[r2SCAN+U shifted to the HSE06 gap] CaMn2(P2O7)2 (#1): RI (λ = 589 nm, close to the ac-plane normal) = 1.64, n (λ = 589 nm, E at 29° to c) = 1.81, n(589 nm) at 43° from the a axis = 1.95
[r2SCAN shifted to the HSE06 gap] SrMgCu2H6 (#15): n(589 nm) at 7° from the a axis = 2.38, nb(589 nm) = 2.50, index of refraction at 589 nm almost perpendicular to the ab-plane = 2.63
[r2SCAN+U shifted to the HSE06 gap] Mn11Ta4O21 (#165): no(589 nm) = 2.15, refractive index n in the crystallographic c direction at λ = 589 nm = 2.12
[r2SCAN+rVV10 shifted to the HSE06 gap] Ba3PdBi2 (#62): n (E ∥ a, λ = 589 nm) = 4.36, nb(589 nm) = 3.69, refractive index n in the crystallographic c direction at λ = 589 nm = 4.09
[r2SCAN shifted to the HSE06 gap + spin-orbit coupling] TlPb2YBr8 (#10): n (λ = 589 nm, E at 16° to c) = 2.19, n(589 nm) at 16° from the a axis = 2.21, nb(589 nm) = 2.24
[r2SCAN+rVV10 shifted to the HSE06 gap] C14H32N6 (#2): n(589 nm) at 45° from the a axis = 1.65, n (λ = 589 nm, E at 42° to c) = 1.66, principal refractive index at 589 nm (13° from b) = 1.68
[r2SCAN+rVV10 shifted to the HSE06 gap] BiScCl6 (C2): refractive index n for 589 nm light polarised normal to (001) = 1.94, n (E ∥ a, λ = 589 nm) = 2.03, nb(589 nm) = 2.04
[r2SCAN shifted to the HSE06 gap] Rb2MoO2F4 (#36): n (E ∥ a, λ = 589 nm) = 1.80, nb(589 nm) = 1.59, refractive index n in the crystallographic c direction at λ = 589 nm = 1.69
[r2SCAN shifted to the HSE06 gap + spin-orbit coupling] BaBiCuSe3 (#11): n(589 nm) at 32° from the a axis = 3.34, n (λ = 589 nm, E at 46° to c) = 3.58, nb(589 nm) = 3.70
[r2SCAN+U+rVV10 shifted to the HSE06 gap] Rb6Mn3Cl14 (#143): no(589 nm) = 1.72, refractive index n in the crystallographic c direction at λ = 589 nm = 1.71
[r2SCAN shifted to the HSE06 gap] TiTaSbO6 (#163): no(589 nm) = 2.73, refractive index n in the crystallographic c direction at λ = 589 nm = 2.68
[r2SCAN+rVV10 shifted to the HSE06 gap] SrI2 (#62): n (E ∥ a, λ = 589 nm) = 1.99, nb(589 nm) = 1.97, refractive index n in the crystallographic c direction at λ = 589 nm = 2.00; vs lab value: SrI2 (Pbca): refractive index = 2.05 (at 435 nm, Eu-doped)